First-principles data

BiGe$_2$SbTe$_5$ (P3m1, trigonal) by rVV10 → heat of formation -0.1 eV atom⁻¹
PbGeSe$_2$ (P4mm, tetragonal) by r²SCAN+rVV10 (remark: doubtful: it includes the strain energy of another functional's geometry) → heat of formation -0.2 eV atom⁻¹
In$_2$Sc$_3$LiMg$_2$ (P-4m2, tetragonal) by PBE → heat of formation -0.3 eV atom⁻¹
In$_3$Lu (Pm-3m, cubic) by PBEsol → heat of formation -0.4 eV atom⁻¹
Ga$_3$B$_3$N$_4$P$_2$ (P3m1, trigonal) by rev-vdW-DF2 → heat of formation 0.1 eV atom⁻¹
Ga$_2$NP (R3m, rhombohedral) by SevenNet-0 (machine-learned potential) → heat of formation -0.1 eV atom⁻¹
Ta$_2$SbVO$_{10}$ (Pm, monoclinic) by PBEsol (remark: doubtful: it includes the strain energy of another functional's geometry) → heat of formation -2.3 eV atom⁻¹
MoZrN$_2$ (C2/m, monoclinic) by r2SCAN (remark: doubtful: it includes the strain energy of another functional's geometry) → heat of formation -1.1 eV atom⁻¹
SnWS$_2$Se$_2$ (P3m1, trigonal) by r²SCAN+rVV10 (remark: doubtful: it includes the strain energy of another functional's geometry) → heat of formation -0.4 eV atom⁻¹
AlGa$_2$YN$_4$ (Pm, monoclinic) by PET-OMAD-S+D3(BJ) (machine-learned potential) → heat of formation -1.0 eV atom⁻¹
TiMoIrAg (Pmm2) by LDA → heat of formation -0.1 eV atom⁻¹
Ti$_2$CaSrO$_6$ (Fm-3m, cubic) by PBE (remark: doubtful: it includes the strain energy of another functional's geometry) → heat of formation -3.1 eV atom⁻¹
Pb$_2$LaNaO$_6$ (I-42m, tetragonal) by PBE → heat of formation -1.5 eV atom⁻¹
ordered Sn$_{0.75}$Si$_{0.25}$ (P-4m2, tetragonal) by PBEsol → heat of formation 0.1 eV atom⁻¹
Sn3STe2 (I4/mmm) by rSCAN → heat of formation -0.3 eV atom⁻¹
Sn$_8$Cu$_5$Au$_3$ (Pm, monoclinic) by PBEsol → heat of formation -0.1 eV atom⁻¹